{"compound": "low-density non-crystalline InGaZnO₄ (mass density 5.53 g/cm³)", "system": "Ga atom (bonded to 4 O; 3.53 Å from the defect) at an O vacancy holding one H (charge -1; as H on metal; the missing O was bonded to 1 In and 2 Ga; nearest metals Ga at 1.6 Å, In at 2.3 Å, Ga at 2.6 Å, Zn at 3.5 Å and Ga at 3.5 Å)", "method": "r²SCAN", "remark": "such values missed their lab check; a learned potential made the glass; metals trap two of the electrons, and in HSE06 such forms are almost never as stable as charge +1; includes a lasting rearrangement of the glass", "quadrupole coupling C_Q of ⁷¹Ga [MHz]": 11.9, "field-gradient asymmetry η": 0.69}